Simulation summary

When Ba₅Sr₂Au₂ (space group P3̄m1) is calculated with PBEsol, the isotropic shear modulus μ (Hill approximation) is 5.27 GPa, the Hill Young's modulus EH is 13.85 GPa, the C11 is 22.56 GPa, the C12 is 7.48 GPa, the C13 is 6.97 GPa and the C33 is 24.60 GPa. We ran PET-OMat-S (machine-learned potential) on Mg₄Pt₂PdAg (space group R3̄m) and found that its isotropic shear modulus μ (Hill approximation) is 23.95 GPa, its Hill Young's modulus EH is 66.35 GPa, its C11 is 158.7 GPa, its C12 is 74.92 GPa, its C13 is 55.53 GPa and its C33 is 177.1 GPa. When Ti₈In (space group I4/mmm) is calculated with MACE-MPA-0 (machine-learned potential), the isotropic shear modulus μ (Hill approximation) is 42.29 GPa, the Hill Young's modulus EH is 112.9 GPa, the C11 is 173.6 GPa, the C12 is 68.33 GPa, the C13 is 102.3 GPa and the C33 is 130.4 GPa. When filled skutterudite YRu₄P₁₂ is calculated with SevenNet-l3i5 (machine-learned potential), the isotropic shear modulus μ (Hill approximation) is 51.24 GPa, the Hill Young's modulus EH is 139.3 GPa, the C11 is 238.0 GPa, the C12 is 129.2 GPa, the C44 is 49.23 GPa and the Poisson's ratio (Voigt–Reuss–Hill average) is 0.360. We ran PBEsol on LuSc₅IrO₁₂ (space group P1) and found that its isotropic shear modulus μ (Hill approximation) is 74.45 GPa, its Hill Young's modulus EH is 194.9 GPa, its ω_max(Γ) of the simulation cell is 736.1 cm-1, its highest spin moment of any atom is 1.249 μ_B, its excess enthalpy over a mechanical mixture of R3̄ Sc₆IrO₁₂ and R3̄ Lu₆IrO₁₂ is 2.902 meV atom⁻¹ and its Poisson's ratio (Voigt–Reuss–Hill average) is 0.309. We ran MACE-MPA-0 (machine-learned potential) on BaNiGe₂ (space group R3̄m) and found that its isotropic shear modulus μ (Hill approximation) is 31.61 GPa, its Hill Young's modulus EH is 80.99 GPa, its C11 is 120.6 GPa, its C12 is 41.92 GPa, its C13 is 35.30 GPa and its C33 is 94.38 GPa. When Mn₃Fe₆CoNi₅ (space group Cm) is calculated with MEAM (force field), the isotropic shear modulus μ (Hill approximation) is 56.78 GPa, the Hill Young's modulus EH is 153.4 GPa, the ω_max(Γ) of the simulation cell is 281.9 cm-1, the excess enthalpy over a mechanical mixture of R3̄m MnFe₂Co₂ and R3̄m MnFe₂Ni₂ is -1.544 meV atom⁻¹, the Poisson's ratio (Voigt–Reuss–Hill average) is 0.351 and the speed of sound (longitudinal, polycrystalline) is 5.519 km s⁻¹. We ran MACE-MPA-0 (machine-learned potential) on PdPtNi₂SiGe (space group P2₁/m) and found that its isotropic shear modulus μ (Hill approximation) is 47.70 GPa, its Hill Young's modulus EH is 130.7 GPa, its ω_max(Γ) of the simulation cell is 360.4 cm-1, its excess enthalpy over a mechanical mixture of P21/m PdPtNi₂Ge₂ and P21/m PdPtNi₂Si₂ is -5.131 meV atom⁻¹, its Poisson's ratio (Voigt–Reuss–Hill average) is 0.370 and its speed of sound (longitudinal, polycrystalline) is 4.661 km s⁻¹. We ran EAM (force field) on TaMoCo₅Pt (space group Amm2) (remark: doubtful: it relaxed to a cell whose proportions differ from the given one's by over 8%) and found that its isotropic shear modulus μ (Hill approximation) is 45.94 GPa, its Hill Young's modulus EH is 126.4 GPa and its Poisson's ratio (Voigt–Reuss–Hill average) is 0.376. When Co₂ZnGe (space group P4/mmm) is calculated with MACE-MPA-0 (machine-learned potential), the isotropic shear modulus μ (Hill approximation) is 67.59 GPa, the Hill Young's modulus EH is 180.3 GPa, the C11 is 246.7 GPa, the C12 is 156.0 GPa, the C13 is 152.0 GPa and the C33 is 220.7 GPa. We ran PET-OMat-S (machine-learned potential) on MgAs₄ (space group P2₁/c) and found that its isotropic shear modulus μ (Hill approximation) is 25.88 GPa, its Hill Young's modulus EH is 64.76 GPa, its ω_max(Γ) of the simulation cell is 276.5 cm-1, its Poisson's ratio (Voigt–Reuss–Hill average) is 0.251, its speed of sound (longitudinal, polycrystalline) is 4.172 km s⁻¹ and its transverse wave speed cT in a polycrystalline solid is 2.405 km s⁻¹. We ran PET-OMat-S (machine-learned potential) on BaAu₂Ga₂ (space group I4/mmm) and found that its isotropic shear modulus μ (Hill approximation) is 15.92 GPa, its Hill Young's modulus EH is 43.61 GPa, its C11 is 85.85 GPa, its C12 is 44.47 GPa, its C13 is 42.75 GPa and its C33 is 73.00 GPa. When Be₂GeSiAs₂P₂ (space group P1) is calculated with MACE-MPA-0+D3(BJ) (machine-learned potential), the isotropic shear modulus μ (Hill approximation) is 49.23 GPa, the Hill Young's modulus EH is 125.9 GPa, the ω_max(Γ) of the simulation cell is 588.3 cm-1, the excess enthalpy over a mechanical mixture of I4̄ Be₂GeSiP₄ and I4̄ Be₂GeSiAs₄ is -4.464 meV atom⁻¹, the Poisson's ratio (Voigt–Reuss–Hill average) is 0.279 and the speed of sound (longitudinal, polycrystalline) is 6.448 km s⁻¹. When MgHg₂Te₃ (space group Imm2) is calculated with PBEsol, the isotropic shear modulus μ (Hill approximation) is 12.91 GPa, the Hill Young's modulus EH is 34.94 GPa, the Poisson's ratio (Voigt–Reuss–Hill average) is 0.353, the speed of sound (longitudinal, polycrystalline) is 2.947 km s⁻¹ and the transverse wave speed cT in a polycrystalline solid is 1.405 km s⁻¹. We ran MACE-MPA-0 (machine-learned potential) on Ni2Co8Pt (space group C2/m) and found that its isotropic shear modulus μ (Hill approximation) is 112.0 GPa, its Hill Young's modulus EH is 286.4 GPa, its ω_max(Γ) of the simulation cell is 234.2 cm-1, its Poisson's ratio (Voigt–Reuss–Hill average) is 0.279, its speed of sound (longitudinal, polycrystalline) is 5.949 km s⁻¹ and its transverse wave speed cT in a polycrystalline solid is 3.294 km s⁻¹. When Al₄TiGeO₁₀ (space group Amm2) is calculated with MACE-MPA-0+D3(BJ) (machine-learned potential), the isotropic shear modulus μ (Hill approximation) is 100.1 GPa, the Hill Young's modulus EH is 256.6 GPa and the Poisson's ratio (Voigt–Reuss–Hill average) is 0.282.